Within RPBE at r2SCAN's lattice, the Ga_Si–O_i pair in zinc-blende SiGe (an ordered alloy, charge -1, Cs symmetry, local vibrational mode: the 3rd highest of 3, in a phonon gap) (remark: its lab check passed, but had no case like this) is found to have a harmonic wavenumber (64-site cell, one k-point) of 251 cm-1.
Fe incorporated on the Dy sublattice in cubic Dy2O3 (at the 8a Wyckoff position with 6 O nearest neighbours, average distance 2.28 Å) was studied in hybrid DFT (HSE06), where its distance from the Fe atom to its nearest neighbour, O (charge +3) equals 1.91 Å, its displacement of the Fe atom from the lattice site (charge +3) equals 0.00 Å, its distance from the Fe atom to its nearest neighbour, O (charge +2) equals 1.91 Å, its displacement of the Fe atom from the lattice site (charge +2) equals 0.00 Å, its distance from the Fe atom to its nearest neighbour, O (charge +1) equals 1.91 Å and its displacement of the Fe atom from the lattice site (charge +1) equals 0.00 Å.
The band of the symmetric Mo-F stretch of F bonded to three Mo (2 modes per cell) at the reacting site before the step WF4* → WF3* + F* (earlier: WF6 dissociates at its bond to F, then the fragment gives F to the face) on Mo(110) (clean) (cell covering 1.1 square nanometres) was studied in r2SCAN+rVV10 (remark: not checked against measurements), where its infrared intensity (per cell, field normal to the surface) equals 5.1 km/mol.
Within G0W0@ωB97X-D3(BJ)//ωB97X-D3(BJ), gaseous SbMe2(NCO) (name: (isocyanato)dimethylantimony) (remark: not checked against measurements) is found to have a binding energy of occupied level 2 (counted from the highest, with levels of like energy grouped) of 10.4 eV, a binding energy of occupied level 3 (counted from the highest, with levels of like energy grouped) of 11.4 eV, a binding energy of occupied level 4 (counted from the highest, with levels of like energy grouped) of 11.7 eV, a binding energy of occupied level 5 (counted from the highest, with levels of like energy grouped) of 13.9 eV, a binding energy of occupied level 6 (counted from the highest, with levels of like energy grouped) of 14.4 eV and a binding energy of occupied level 7 (counted from the highest, with levels of like energy grouped) of 15.0 eV.